## BaSrFeO4 (space group Cmcm, #63)
r2SCAN+U results
5p-projected electron count per Ba site in the occupied bands: 5.8
band center ε_5p − E_F of occupied Ba states: -11.00 eV
3d-projected electron count per Fe site in the occupied bands: 5.6
band center ε_3d − E_F of occupied Fe states: -6.19 eV
2p-projected electron count per O site in the occupied bands: 5.2
band center ε_2p − E_F of occupied O states: -2.52 eV

## Cu3In3O8 (space group P21/c, #14)
r2SCAN results
shear modulus: 56.0 GPa
E-modulus: 149 GPa
Poisson ratio (ν): 0.33
D_calc: 6.50 g/cm³
K: 141 GPa
universal anisotropy index A^U: 0.43